DFT results

Calculations on tetragonal Ta4FeP (P4/mcc) with r2SCAN meta-GGA yield a density of states N(E) averaged over approximately EF ± 0.4 eV of 0.751 states/eV per atom.
With rMS-RPBEl, we obtain for tetragonal TaTiSi (P4/nbm) (superlattice with a 2 + 2 repeat) a density of states N(E) averaged over approximately EF ± 0.4 eV of 0.572 states/eV per atom.
With r2SCAN meta-GGA, we obtain for MnCu2Ag2ZnAl2 (P4mm) (1 + 1 superlattice) a density of states N(E) averaged over approximately EF ± 0.4 eV of 0.297 states/eV per atom, a spin polarisation near the Fermi level of -19.21 % and a maximum local spin moment of 3.762 μB.
Calculations on orthorhombic TaRh (Pmma) with DFT-LDA yield a density of states N(E) averaged over approximately EF ± 0.4 eV of 0.916 states/eV per atom.
Calculations on hexagonal Ni3Cd (P63/mmc) with HSE06 hybrid DFT (remark: doubtful: the cell isn't fully relaxed) yield a density of states N(E) averaged over approximately EF ± 0.4 eV of 0.456 states/eV per atom, a spin polarisation near the Fermi level of -43.51 % and a maximum local spin moment of 0.794 μB.
With r2SCAN meta-GGA, we obtain for NbRuCo (P63/mmc) (remark: doubtful: the average over energy may be far from the value at the Fermi level itself, and can even change the other way) a density of states N(E) averaged over approximately EF ± 0.4 eV of 0.637 states/eV per atom.
Calculations on tetragonal Y3ZrIr2Rh2 (P4mm) (superlattice with a 2 + 2 repeat) with optB88-vdW yield a density of states N(E) averaged over approximately EF ± 0.4 eV of 0.542 states/eV per atom.
Calculations on tetragonal FePtAuCu (I-4m2) with PBEsol+SOC yield a density of states N(E) averaged over approximately EF ± 0.4 eV of 0.808 states/eV per atom, a maximum local spin moment of 3.084 μB and a max. abs. orbital moment on a single atom of 0.066 μB.
With vdW-DF-cx, we obtain for tetragonal MnFeNi4Si2 (P4/mmm) a density of states N(E) averaged over approximately EF ± 0.4 eV of 0.823 states/eV per atom, a spin polarisation near the Fermi level of -36.80 % and a maximum local spin moment of 2.859 μB.
With HSE06 hybrid DFT, we obtain for hexagonal BaCo3Pb2 (P6/mmm) (remark: doubtful: the cell isn't fully relaxed) a density of states N(E) averaged over approximately EF ± 0.4 eV of 0.481 states/eV per atom, a spin polarisation near the Fermi level of -13.56 %, a Voigt–Reuss–Hill shear modulus of 14.49 GPa, an isotropic Young's modulus in the Voigt–Reuss–Hill (VRH) scheme of 39.99 GPa, an elastic constant C11 of 74.08 GPa and an elastic constant C12 of 55.41 GPa.
With r2SCAN meta-GGA, we obtain for HfCu3 (Pm-3m) a density of states N(E) averaged over approximately EF ± 0.4 eV of 0.891 states/eV per atom.
With r²SCAN+SOC, we obtain for rhombohedral V3Mo3Si2 (R-3) (superlattice with a 2 + 2 repeat) a density of states N(E) averaged over approximately EF ± 0.4 eV of 0.470 states/eV per atom.